First-principles data

Crystal  Space group  Case  Method  Remark  Electron work function [eV]
MgNi2In4(10-11)  R-3m  7.4 Å film  DFT-PBEsol  -  4.1
ordered Sb2Se1.5Te1.5  -  neutral missing Sb atom (site 2 of 4) in a sheet, 20-atom cell  DFT-PBEsol  doubtful  4.5
Au8Ga3Sn2(100)  C2/m  20.0 Å film  hybrid DFT (HSE06)  -  4.4
W3Al8(100)  C2/m  13.4 Å film  hybrid DFT (HSE06)  -  4.1
Sc2Cu2Bi(101)  P4/mbm  8.4 Å film  hybrid DFT (HSE06)  -  3.2
Cu2P  -  (111) film, about 12 Å thick  HLE17  -  5.7
Hf5RuRh4  -  (110) film, about 9 Å thick, with Cu for the outermost Rh  SOGGA  -  4.0
HfFeB4(110)  Cmmm  11.1 Å film  hybrid DFT (HSE06)  -  5.5